{"compound": "3C-SiC", "space_group": "F-43m", "system": "Y on Si's site, neutral, 1 unpaired electron, 1e20 defects/cm³", "method": "HSE06 (partly with r2SCAN force constants) + T-matrix and Boltzmann transport", "remark": "the same calculation in r2SCAN missed its lab check; leaves out scattering by the defect's spin or reorientation; from a small supercell, whose images affect the defect strongly", "average defect scattering rate of 2 THz phonons from mass contrast alone [ns⁻¹]": 0.37, "average defect scattering rate of 3 THz phonons from mass contrast alone [ns⁻¹]": 2.5, "average defect scattering rate of 4 THz phonons from mass contrast alone [ns⁻¹]": 13, "average defect scattering rate of 6 THz phonons from mass contrast alone [ns⁻¹]": 260, "average defect scattering rate of 8 THz phonons from mass contrast alone [ns⁻¹]": 100, "average defect scattering rate of 12 THz phonons from mass contrast alone [ns⁻¹]": 55}
{"compound": "ZnInGaO4", "space_group": "R3m", "system": "Hf on Zn's site, ordered model, charge +2, no free-carrier scattering, 1e20 defects/cm³", "method": "HSE06 (partly with r2SCAN force constants) + T-matrix and Boltzmann transport", "remark": "the same calculation in r2SCAN missed its lab check on dopants that give free carriers; the real, disordered material conducts heat much less well", "average defect scattering rate of 1.5 THz phonons from mass contrast alone [ns⁻¹]": 2.9}
{"compound": "wurtzite gallium mononitride", "space_group": "P63mc, #186", "system": "bismuth on the gallium site, N_defect = 1e20 cm^-3, charge state +2, free-carrier scattering omitted", "method": "PBEsol (partly with r2SCAN force constants) + T-matrix and Boltzmann transport", "remark": "the same calculation in r2SCAN missed its lab check on dopants that give free carriers; from a small supercell, whose images affect the defect strongly", "average defect scattering rate of 1 THz phonons from mass contrast alone [ns⁻¹]": 0.23, "average defect scattering rate of 1.5 THz phonons from mass contrast alone [ns⁻¹]": 1.5, "average defect scattering rate of 2 THz phonons from mass contrast alone [ns⁻¹]": 7.7, "average defect scattering rate of 3 THz phonons from mass contrast alone [ns⁻¹]": 160, "average defect scattering rate of 4 THz phonons from mass contrast alone [ns⁻¹]": 56, "average defect scattering rate of 6 THz phonons from mass contrast alone [ns⁻¹]": 33}